formula & case & functional & remark & result \\
\hline
rutile-type TiO$_2$ with 2 substitutional Y on the Ti sublattice and 1 vacancy on the O sublattice per 8-formula-unit cell & coherent (110) epitaxy on IrO$_2$, most stable of the configurations tested, Cm & r2SCAN+rVV10 & not checked against measurements; the rutile cell is partly reconstructed; for one orientation of the dopants & normalised weight w_O at the valence band edge 0.95; normalised weight w_Ti at the conduction band edge 0.93; normalised weight w_O at the conduction band edge 0.07 \\
perovskite polymorph of LaLuO$_3$ & (001) layer biaxially strained by +2%, P21/m space group & r2SCAN+rVV10 & not checked against measurements; 4f levels left out & normalised weight w_O at the valence band edge 0.88; normalised weight w_Lu at the valence band edge 0.07; normalised weight w_La at the valence band edge 0.05; normalised weight w_La at the conduction band edge 0.73; normalised weight w_Lu at the conduction band edge 0.25 \\